{"formula": "Y2Ni2Al", "sg": "Immm", "xc": "DFT-PBEsol", "density of states within about 0.2 eV of the Fermi level [states/eV per atom]": 0.738}
{"formula": "Sc2SiS", "sg": "R-3m", "xc": "DFT-PBEsol", "density of states within about 0.2 eV of the Fermi level [states/eV per atom]": 0.363, "mean Fermi velocity [10⁵ m/s]": 3.951}
{"formula": "Pd₂Ti", "sg": "I4/mmm", "xc": "AM05", "density of states within about 0.2 eV of the Fermi level [states/eV per atom]": 0.698, "mean Fermi velocity [10⁵ m/s]": 3.277}
{"formula": "Al₅IrTa₂", "sg": "C2/m", "xc": "optB88-vdW", "density of states within about 0.2 eV of the Fermi level [states/eV per atom]": 0.527}
{"formula": "CrB2", "sg": "R-3m", "case": "+2.4% biaxial strain in the (10-10) plane", "xc": "LDA (VWN)", "density of states within about 0.2 eV of the Fermi level [states/eV per atom]": 0.443}
{"formula": "Pd₂MgSrSi₂", "sg": "P3̄m1", "xc": "WC", "density of states within about 0.2 eV of the Fermi level [states/eV per atom]": 0.417}
{"formula": "Al₂Ga₂NAs₃", "sg": "Cm", "case": "cell parameters taken from Ga₂Al₂NP₃", "xc": "DFT-PBEsol", "density of states within about 0.2 eV of the Fermi level [states/eV per atom]": 0.049}
{"formula": "NiRuIrMgC", "sg": "Pmmm", "xc": "DFT (LDA)", "density of states within about 0.2 eV of the Fermi level [states/eV per atom]": 0.827, "shear modulus (Hill average) [GPa]": 116.5, "Young's modulus (Hill average) [GPa]": 301.4, "Poisson's ratio (Hill average)": 0.293, "longitudinal speed of sound in a polycrystal [km/s]": 6.119, "transverse speed of sound in a polycrystal [km/s]": 3.309}
{"formula": "Pd3Ag2", "sg": "P4/mmm", "case": "+2% biaxial strain in the (001) plane", "xc": "HSEsol", "remark": "doubtful", "density of states within about 0.2 eV of the Fermi level [states/eV per atom]": 0.485, "energy relative to the unstrained cell [meV/atom]": 4.889}
{"formula": "Mo₂La₂C₃", "sg": "C2/m", "case": "+3% (100) biaxial strain, out-of-plane dimension fixed", "xc": "DFT-PBEsol", "remark": "doubtful: the average over energy may be far from the value at the Fermi level itself, and can even change the other way", "density of states within about 0.2 eV of the Fermi level [states/eV per atom]": 0.433}
{"formula": "Ta₂Hf₃N₅", "sg": "C2/m", "case": "under biaxial strain of +2.4% in the (001) plane", "xc": "DFT-PBEsol", "density of states within about 0.2 eV of the Fermi level [states/eV per atom]": 0.311, "energy relative to the unstrained cell [meV/atom]": 21.20, "mean in-plane stress, positive in tension [GPa]": 12.78}
{"formula": "Al₄Ni₅W", "sg": "P4/mmm", "case": "under biaxial strain of -1.5% in the (001) plane", "xc": "v2-sregTM", "density of states within about 0.2 eV of the Fermi level [states/eV per atom]": 0.585}